First-principles data

Task: estimate the HSEsol result for the orthorhombic CuO$_6$Ta$_2$ (100) surface in Imm2, No. 44 (11.3 Å thick film) (remark: doubtful: it includes the strain energy of another functional's geometry).
Answer: surface formation energy 1.1 J/m2

Task: estimate the DFT-HSE06 result for a cadmium-on-gold substitution (Cd$_{Au}$) in tetragonal AuCa$_2$Pd$_3$Si$_4$ in P$\bar{4}$m2, No. 115 (1 of 4 replaced).
Answer: substitution energy 0.8 eV

Q: What does DFT-r2SCAN give for the orthorhombic MoSi$_6$Zr$_2$ (001) surface in C222, No. 21 (13.4 Å thick film)?
A: The mean nearest-neighbour (NN) spacing is 2.572 angstrom, the slab thickness d between the centres of the outermost atoms is 11.38 angstrom and the shortest interatomic distance d$_{min}$ is 2.516 angstrom.

Q: What does HISS give for the monoclinic GaIr$_2$Ti$_8$ (110) surface in C2/m, No. 12 (8.2 Å thick film) (remark: doubtful: it includes the strain energy of another functional's geometry)?
A: The surface formation energy is 2.2 J/m2.

Task: estimate the AM05 result for a gold-on-silver substitution (Au$_{Ag}$) in orthorhombic AgCu$_3$La$_2$ in Fmmm, No. 69 (1 of 6 replaced).
Answer: D(E) averaged from about 0.4 eV below to about 0.4 eV above E$_F$ 0.678 states/eV per atom

Q: What does HSE06+D3(BJ) give for a two-dimensional structure of monoclinic HfS$_2$Te$_2$Zr in Cm, No. 8 (N = 2 layers)?
A: The calculated energy gap is 0.4 eV.

Q: What does DFT-PBEsol give for tetragonal Br$_2$Cl$_4$Rb$_2$Ti in I4/mmm, No. 139?
A: The enthalpy of formation is -1.8 eV per atom.

Task: estimate the DFT-r2SCAN result for a nitrogen-on-carbon substitution (N$_{C}$) in hexagonal CSi$_3$ in P$\bar{6}$m2, No. 187 (1 of 8 replaced) (remark: doubtful).
Answer: D(E) averaged from about 0.4 eV below to about 0.4 eV above E$_F$ 0.154 states/eV per atom

Task: estimate the DFT-r2SCAN result for the (10-10) surface of Tl2MnSnCl6 in R-3 (8.6 Å film) (remark: not the ground state).
Answer: magnetic moment 0.5 μ_B/atom

Q: What does LAK give for orthorhombic As$_6$CsHg$_4$Mg$_4$Rb in Fmmm, No. 69 (remark: doubtful: it includes the strain energy of another functional's geometry)?
A: The E$_{mix}$ (ref. CsMg$_2$Hg$_2$As$_3$ and RbMg$_2$Hg$_2$As$_3$, both Pmmm) is 1.227 meV/atom.

Task: estimate the DFT-PBEsol result for trigonal Co$_3$Pt$_2$Rh in P$\bar{3}$m1, No. 164.
Answer: average volume per atom 13 Å3/atom

Task: estimate the DFT-r2SCAN result for double perovskite Ba$_2$NbO$_6$Tm (remark: doubtful: the cells may be in different spin or electronic states, so their differences needn't come from the stated change).
Answer: D(E) averaged from about 0.4 eV below to about 0.4 eV above E$_F$ 0.486 states/eV per atom

Task: estimate the DFT-HSE06 result for a carbon-on-nitrogen substitution (C$_{N}$) (next to 3 Hf, 2 N and 3 Ti) in hexagonal HfN$_3$TiZr in P$\bar{6}$m2, No. 187 (1 of 24 replaced).
Answer: D(E) averaged from about 0.4 eV below to about 0.4 eV above E$_F$ 0.215 states/eV per atom

Q: What does DFT-r2SCAN give for Ge substituting for Sb in Al2PSb in I-42d (1 in 10)?
A: The substitution energy is 1.3 eV.

Q: What does DFT-PBEsol give for a gold-on-silver substitution (Au$_{Ag}$) (next to 11 Ag and 1 Al) in monoclinic Ag$_6$Al in C2/m, No. 12 (1 of 24 replaced)?
A: The substitution energy is -0.2 eV.

Q: What does BEEF-vdW give for a niobium-on-zirconium substitution (Nb$_{Zr}$) in tetragonal IrPtZnZr in I$\bar{4}$m2, No. 119 (1 of 8 replaced)?
A: The substitution energy is 1.0 eV.